Simulation summary

Boltzmann equation in r2SCAN+rVV10, with Zn's mass set to 141.8 gives MgZn3S4 (I-42m) (temperature: 300, mass of: Zn, mass: 141.8) a share of the lattice thermal conductivity that is tunnelling between modes at 300 K by the Boltzmann equation in r2SCAN, with one element's mass changed of 0.80 %, a share of the heat-carrying phonons' scattering that is by four-phonon collisions at 300 K by the Boltzmann equation in r2SCAN, with one element's mass changed of 13.8 %, a free path beyond which half of the heat is carried at 300 K by the Boltzmann equation in r2SCAN, with one element's mass changed of 241.8 nm, a lattice thermal conductivity along a at 300 K by the Boltzmann equation in r2SCAN, with one element's mass changed of 13.89 W/(m K), a lattice thermal conductivity along b at 300 K by the Boltzmann equation in r2SCAN, with one element's mass changed of 13.89 W/(m K) and a lattice thermal conductivity along c at 300 K by the Boltzmann equation in r2SCAN, with one element's mass changed of 13.72 W/(m K).
Boltzmann equation in r2SCAN, with K's mass set to 133 predicts that K1 O4 Sc1 Zn2 (R-3m) (temperature: 300, mass of: K, mass: 133.0) has a share of the lattice thermal conductivity that is tunnelling between modes at 300 K by the Boltzmann equation in r2SCAN, with one element's mass changed of 2.03 %, a share of the heat-carrying phonons' scattering that is by four-phonon collisions at 300 K by the Boltzmann equation in r2SCAN, with one element's mass changed of 7.4 %, a free path beyond which half of the heat is carried at 300 K by the Boltzmann equation in r2SCAN, with one element's mass changed of 20.9 nm, a lattice thermal conductivity along a at 300 K by the Boltzmann equation in r2SCAN, with one element's mass changed of 13.04 W/(m K), a lattice thermal conductivity along b at 300 K by the Boltzmann equation in r2SCAN, with one element's mass changed of 13.04 W/(m K) and a lattice thermal conductivity along c at 300 K by the Boltzmann equation in r2SCAN, with one element's mass changed of 5.95 W/(m K).
Boltzmann equation in r2SCAN, with Ta's mass set to 92.9 gives zircon-type tantalum borate (temperature: 300, mass of: Ta, mass: 92.9) a share of the lattice thermal conductivity that is tunnelling between modes at 300 K by the Boltzmann equation in r2SCAN, with one element's mass changed of 0.99 %, a share of the heat-carrying phonons' scattering that is by four-phonon collisions at 300 K by the Boltzmann equation in r2SCAN, with one element's mass changed of 2.1 %, a free path beyond which half of the heat is carried at 300 K by the Boltzmann equation in r2SCAN, with one element's mass changed of 137.4 nm, a lattice thermal conductivity along a at 300 K by the Boltzmann equation in r2SCAN, with one element's mass changed of 43.34 W/(m K), a lattice thermal conductivity along b at 300 K by the Boltzmann equation in r2SCAN, with one element's mass changed of 43.34 W/(m K) and a lattice thermal conductivity along c at 300 K by the Boltzmann equation in r2SCAN, with one element's mass changed of 55.56 W/(m K).
Boltzmann equation in r2SCAN, with Co's mass set to 27 predicts that B1 Co1 O3 (R-3c) (temperature: 300, mass of: Co, mass: 27.0) has a share of the lattice thermal conductivity that is tunnelling between modes at 300 K by the Boltzmann equation in r2SCAN, with one element's mass changed of 1.00 %, a share of the heat-carrying phonons' scattering that is by four-phonon collisions at 300 K by the Boltzmann equation in r2SCAN, with one element's mass changed of 3.0 %, a free path beyond which half of the heat is carried at 300 K by the Boltzmann equation in r2SCAN, with one element's mass changed of 70.1 nm, a lattice thermal conductivity along a at 300 K by the Boltzmann equation in r2SCAN, with one element's mass changed of 80.19 W/(m K), a lattice thermal conductivity along b at 300 K by the Boltzmann equation in r2SCAN, with one element's mass changed of 80.19 W/(m K) and a lattice thermal conductivity along c at 300 K by the Boltzmann equation in r2SCAN, with one element's mass changed of 78.55 W/(m K).